Simulation summary

the orthorhombic perovskite-structured YAlO<sub>3</sub>(100)/Sn(100) interface was studied in r²SCAN+rVV10 with HSE06 band edges, where its n-type Schottky barrier equals 2.76 eV.
Within r²SCAN+rVV10 with HSE06 band edges, P63/mmc Mo2GaC(0001) on Pnna GeAsSe(001) (remark: this method failed a lab check: a barrier's change between two metals on one substrate) is found to have an n-type Schottky barrier of 1.28 eV and a p-type Schottky barrier of 1.00 eV.
I-42d ZnSiAs2(101) on I-42d ZnGeAs2(101), fit 2 was studied in r²SCAN+rVV10 with dielectric-dependent hybrid r²SCAN band edges (remark: not checked against measurements), where its valence band offset of ZnSiAs<sub>2</sub> with respect to ZnGeAs<sub>2</sub> equals -0.27 eV and its conduction band offset of ZnSiAs<sub>2</sub> with respect to ZnGeAs<sub>2</sub> equals 0.52 eV.
a WSeS/PtTe<sub>2</sub> heterobilayer was studied in r²SCAN+rVV10 with HSE06 band edges (remark: this method failed a lab check: barrier for holes), where its valence band offset of PtTe<sub>2</sub> with respect to WSeS equals 1.267 eV.
the Al<sub>0.5625</sub>Ga<sub>0.4375</sub>As<sub>0.25</sub>Sb<sub>0.75</sub>/InAs heterojunction on a (001) GaSb substrate was studied in HSE06 with spin–orbit coupling, where its conduction band offset of InAs with respect to Al<sub>0.5625</sub>Ga<sub>0.4375</sub>As<sub>0.25</sub>Sb<sub>0.75</sub> equals -1.202 eV, its valence band offset of Al<sub>0.5625</sub>Ga<sub>0.4375</sub>As<sub>0.25</sub>Sb<sub>0.75</sub> with respect to InAs equals 0.296 eV, its calculated bandgap of Al<sub>0.5625</sub>Ga<sub>0.4375</sub>As<sub>0.25</sub>Sb<sub>0.75</sub> equals 1.169 eV and its calculated bandgap of InAs equals 0.263 eV.
the ZrSiTe/SnSe monolayer junction was studied in r²SCAN+rVV10 with HSE06 band edges (remark: this method failed a lab check: a barrier's change between two contacts, against spectra), where its n-type Schottky barrier equals 1.369 eV and its p-type Schottky barrier equals 0.176 eV.
Within r²SCAN+rVV10, Pa-3 RuS2(100) on P4/nmm BiOBr(001) is found to have a work of separation per unit area of 0.79 J/m², a shortest interatomic distance across the interface of 2.68 angstrom and an interface dipole of 0.20 eV.
the SrO-terminated cubic perovskite-structured SrTiO<sub>3</sub>(001)/Re(0001) interface was studied in r²SCAN+rVV10 with HSE06 band edges (remark: the interface didn't stay intact), where its n-type Schottky barrier equals 0.25 eV.
a Ni<sub>2</sub>In/β-Ga<sub>2</sub>O<sub>3</sub>(001) stack was studied in r2SCAN meta-GGA, where its interfacial energy equals 1.11 J/m².
Within r²SCAN+rVV10, MgO(100) on a cubic TaN(100) substrate, which rearranged (remark: this method missed its lab check) is found to have a static ε<sub>zz</sub> of the film (z along the normal) of 9.86.
GeSe(001) on an AlInP<sub>2</sub>(001) [zincblende (100)] substrate was studied in r²SCAN+rVV10, where its work of separation per unit area equals 0.69 J/m², its shortest interatomic distance across the interface equals 2.34 angstrom and its interface dipole equals -0.08 eV.
P4/mmm TiAl(110) on I-42d MgSiAs2(101) was studied in r²SCAN+rVV10, where its shortest interatomic distance across the interface equals 2.46 angstrom and its interface dipole equals 0.24 eV.
SiGe(110) on RbDyS<sub>2</sub>(11-20) was studied in r²SCAN+rVV10 with HSE06 band edges (remark: 4f levels left out), where its valence band offset of SiGe with respect to RbDyS<sub>2</sub> equals 2.24 eV and its conduction band offset of SiGe with respect to RbDyS<sub>2</sub> equals 0.11 eV.
Within r²SCAN+rVV10 with HSE06 band edges, the SrO-terminated cubic perovskite-structured SrTiO<sub>3</sub>(001)/TiAl(101) interface (remark: the interface didn't stay intact) is found to have an n-type Schottky barrier of 0.07 eV.
Within HSE06 with spin–orbit coupling, the GaSb/In<sub>0.125</sub>Al<sub>0.625</sub>Ga<sub>0.25</sub>Sb heterojunction on a (001) GaSb substrate is found to have a conduction band offset of In<sub>0.125</sub>Al<sub>0.625</sub>Ga<sub>0.25</sub>Sb with respect to GaSb of 0.439 eV, a valence band offset of GaSb with respect to In<sub>0.125</sub>Al<sub>0.625</sub>Ga<sub>0.25</sub>Sb of 0.225 eV, a calculated bandgap of GaSb of 0.589 eV and a calculated bandgap of In<sub>0.125</sub>Al<sub>0.625</sub>Ga<sub>0.25</sub>Sb of 1.253 eV.
crystalline TaV on amorphous HfO2 with 4.5 O/nm² between them was studied in r2SCAN meta-GGA (remark: a learned potential made the glass), where its vacuum work function of the separated metal slab equals 5.073 eV and its work of separation with slabs frozen at the interface geometry equals 4.080 J/m².